First-principles data

At the GGA-PBE level, ordered GeS$_{0.25}$Se$_{0.25}$Te$_{0.5}$ (P2/m, No. 10) (remark: without LO-TO splitting) shows a highest-frequency Γ mode without LO–TO splitting of 172 cm-1.
At the EAM (force field) level, W$_2$Ni (Fm$\bar{3}$m, No. 225) (remark: without LO-TO splitting) shows a highest-frequency Γ mode without LO–TO splitting of 250 cm-1.
According to PET-OMat-S (machine-learned potential), HfZr3 (Pmmm) (remark: without LO-TO splitting) has a highest-frequency Γ mode without LO–TO splitting of 168 cm-1.
According to GGA-PBE, niobium mononitride (I4$_1$md, No. 109) (under biaxial strain of -0.75% in the (001) plane) (remark: without LO-TO splitting) has a highest-frequency Γ mode without LO–TO splitting of 575 cm-1.